Computed values

| Compound | Symmetry | Theory | Average atomic basin volume of zinc from Bader analysis [Å3] | Average atomic basin volume of indium from Bader analysis [Å3] |
|---|---|---|---|---|
| In2 Zn1 | I4/mcm, no. 140 | DFT (r2SCAN) | 17.3 | 24.5 |